Calculations on the Y(C5H5)3 crystal (molecules joined by long bonds, space group P21/c, 8 formula units per primitive cell, hypothetical packing copied from the Ho analogue) with rev-vdW-DF2 yield a mean Y-C bond length of 2.717 angstrom, a closest intermolecular C···H contact of 2.45 angstrom, a shortest nonbonded H...H distance between molecules of 2.07 angstrom, a shortest nonbonded C...C distance between molecules of 3.23 angstrom and a closest intermolecular Y···C contact of 2.93 angstrom.